First-principles data

DFT-LDA predicts that a neutral Te-on-S antisite (next to 3 Hf) in HfSnS2Te2 (P3m1) (24-atom cell) has an electronic density of states near the Fermi level (within about 0.4 eV) of 0.278 states/eV per atom. DFT-LDA gives NbMoSSe3 (Pmm2) an electronic density of states near the Fermi level (within about 0.4 eV) of 0.516 states/eV per atom. r²SCAN+rVV10 gives a neutral Ni vacancy (site 2 of 2) in CaNi2RuO6 (R3) (40-atom cell) an electronic density of states near the Fermi level (within about 0.4 eV) of 0.160 states/eV per atom, a spin polarisation of the electronic states near the Fermi level of 52.21 %, a net μ_spin per cell of 20 Bohr magnetons and a maximum atom-resolved spin moment of 1.658 Bohr magnetons. r2SCAN meta-GGA predicts that the La_Sc defect in ScZrRuCo (P4mm, #99) (1 in 8) has an electronic density of states near the Fermi level (within about 0.4 eV) of 0.428 states/eV per atom, a spin polarisation of the electronic states near the Fermi level of 22.43 %, a net μ_spin per cell of 4.396 Bohr magnetons and a maximum atom-resolved spin moment of 1.314 Bohr magnetons. r2SCAN meta-GGA predicts that the K_Sr defect in SrRuCoAs2 (I-4m2, #119) (1 in 5) has an electronic density of states near the Fermi level (within about 0.4 eV) of 0.370 states/eV per atom. r²SCAN+rVV10 predicts that the neutral Ni_Cu defect in HfNiCuIn (P-3m1, #164) (32-atom cell) has an electronic density of states near the Fermi level (within about 0.4 eV) of 0.486 states/eV per atom. r2SCAN meta-GGA predicts that Pt3AuSb8 (R-3, #148) has an electronic density of states near the Fermi level (within about 0.4 eV) of 0.288 states/eV per atom. DFT-LDA predicts that B2 MnPd (Pm-3m, #221) has an electronic density of states near the Fermi level (within about 0.4 eV) of 0.721 states/eV per atom and a maximum atom-resolved spin moment of 3.716 Bohr magnetons. As measured, MnPd (P4/mmm) has an ordered moment of 4.4 μB (for Mn, neutron diffraction).